Computed values

According to r2SCAN-L, a Zr substitutional on Sc in Ag1 Au2 Ga2 Sc1 [P-3m1] (substitution level 1/6) (remark: doubtful: it includes the strain energy of another functional's geometry) has a substitutional energy of 0.5 eV.

According to HSE06, Ru substituting for Au in Nb3Au2 [I4/mmm] (1 in 10) has a substitutional energy of 0.3 eV.

At the r2SCAN+rVV10 level, a Fe substitutional on Co (11-fold site) in As4 Ca1 Co6 [P-6m2] (substitution level 1/18) (remark: doubtful: the cells may be in different spin or electronic states, so their differences needn't come from the stated change) shows a substitutional energy of -0.5 eV.

At the MACE-MPA-0 (machine-learned potential) level, a Hf substitutional on Y in Mg1 Sc4 Y1 [P4/mmm] (substitution level 1/4) shows a substitutional energy of 0.3 eV.

According to r2SCAN-L, a Mo substitutional on vanadium in Al1 Nb6 V1 [Pm-3] (substitution level 1/4) has a substitutional energy of -0.2 eV.

According to r2SCAN+rVV10, Ir substituting for In in In2Si2O7 [Fd-3m] (1 in 8) has a substitutional energy of 4.1 eV.

At the SCAN+rVV10 level, a Te substitutional on S in NiAs-type niobium monosulfide (substitution level 1/18) (remark: doubtful: it includes the strain energy of another functional's geometry) shows a substitutional energy of 2.5 eV.

According to r2SCAN, a Ge substitutional on Si (next to 3 Co and 1 Ni) in Co1 Hf2 Ni1 Si2 [R3m] (substitution level 1/8) has a substitutional energy of 0.2 eV.

According to SCAN+rVV10, a Cd substitutional on Sr in Al1 Ba1 F1 O4 Sr2 [I4/mcm] (substitution level 1/8) (remark: doubtful: it includes the strain energy of another functional's geometry) has a substitutional energy of 4.6 eV.

At the PBEsol level, a Zr substitutional on Hf in Ge1 Hf1 Mo1 [P31m] (substitution level 1/9) shows a substitutional energy of -0.1 eV.

At the r2SCAN level, an In substitutional on Mn in F2 Mn1 S2 Sr2 [P-4m2] (substitution level 1/4) shows a substitutional energy of 1.9 eV.

At the LDA level, Zr substituting for V (12-fold site) in V3Mo3B4 [C2] (1 in 9) (remark: doubtful: it includes the strain energy of another functional's geometry) shows a substitutional energy of 1.5 eV.

According to HSE06, a C substitutional on O (site 2 of 2) in Nb4 O5 [P42/nmc] (substitution level 1/20) (remark: doubtful: it includes the strain energy of another functional's geometry) has a substitutional energy of 5.7 eV.

At the PBEsol level, a Sr substitutional on Ba in barium stannate (BaSnO3) [Imma] (substitution level 1/6) shows a substitutional energy of 0.1 eV.

At the r2SCAN+D3(BJ) level, a Br substitutional on I (5-fold site) in F1 I2 K1 Sn1 [P21/m] (substitution level 1/12) shows a substitutional energy of -0.4 eV.

At the HSE06 level, S substituting for O in ScOF [P41212] (1 in 16) shows a substitutional energy of 4.1 eV.

According to SOGGA, a Br substitutional on Se (site 3 of 4) in Mg1 Pb2 Se3 [P-3m1] (substitution level 1/18) (remark: doubtful: it includes the strain energy of another functional's geometry) has a substitutional energy of -0.1 eV.

At the HSE06 level, Hf substituting for Zr (site 1 of 2) in MgZr6Sn [P-6m2] (1 in 18) shows a substitutional energy of 0.2 eV.

At the LDA level, a Bi substitutional on Sn in Cd1 P1 Sb1 Sn1 [P1] (substitution level 1/10) (remark: doubtful) shows a substitutional energy of 1.0 eV.

According to MACE-MPA-0 (machine-learned potential), an Ag substitutional on Ir (site 1 of 3) in Ge3 Ir4 La2 Rh1 [C222] (substitution level 1/12) has a substitutional energy of 1.3 eV.

According to PBEsol, a Pt substitutional on Ni in Al4 Cu1 Ni1 Ru2 [Cm] (substitution level 1/4) has a substitutional energy of -0.8 eV.

According to HSE06, a Ta substitutional on Ca (10-fold site) in Ca3 O1 Si1 [Imma] (substitution level 1/18) (remark: doubtful: it includes the strain energy of another functional's geometry) has a substitutional energy of 3.7 eV.

According to HSE06, a Bi substitutional on Sn in Sc5 Sn3 [P63/mcm] (substitution level 1/12) (remark: doubtful: it includes the strain energy of another functional's geometry) has a substitutional energy of 0.1 eV.

At the LDA level, a Sn substitutional on Ag in B11 TiAg [P4/nmm] (substitution level 1/16) (remark: doubtful: it includes the strain energy of another functional's geometry) shows a substitutional energy of -0.3 eV.